Simulation summary

- pristine AlN(101̄0), I atom (bonded to Si, and to Al of the surface) of intact adsorbed SiH2I2, coverage 1.08 × 10¹⁴ cm⁻²: HSE06 ΔSCF on r2SCAN+rVV10 geometries (remark: its lab check passed, but had no case like this; at best metastable, as a reacted form is lower) I 3d5/2 binding energy (referenced to the vacuum level of the adsorbate-free surface, calibrated to one measured line) 624.86 eV
- Si(100)-(2×1) with one NH₂ and one H coadsorbed on each dimer in a non-alternating arrangement along the row, I atom (no bond to the surface; accepting 2 H bonds from N) of reacted SiH2I2 (split into H2ISi (on N) and I (with no bond to the surface)), coverage 0.85 × 10¹⁴ cm⁻²: PBEsol ΔSCF on r2SCAN+rVV10 geometries (remark: its lab check passed, but had no case like this; other products may be lower) I 3d5/2 binding energy (referenced to the vacuum level of the adsorbate-free surface, calibrated to one measured line) 622.51 eV
- ZrO₂(1̄11) (monoclinic, hydroxylated, bridging OH at 4.5 nm⁻²), I atom (bonded to Zr of the surface; accepting 2 H bonds from O) of reacted HI (split into I (on Zr) and H (on O)), coverage 0.75 × 10¹⁴ cm⁻²: r2SCAN ΔSCF on r2SCAN+rVV10 geometries (remark: its lab check passed, but had no case like this; other products may be lower) I 3d5/2 binding energy (referenced to the vacuum level of the adsorbate-free surface, calibrated to one measured line) 623.70 eV
- Ta(110) (clean surface), I atom (bonded to 4 Ta of the surface; one of 2 alike) of reacted SiH2I2 (split into SiH (on Ta), H (on Ta) and 2 × I (on Ta)), coverage 0.81 × 10¹⁴ cm⁻²: r2SCAN ΔSCF on r2SCAN+rVV10 geometries (remark: its lab check passed, but had no case like this; other products may be lower) I 3d5/2 BE (vs. EF, one-point calibration to experiment) 620.43 eV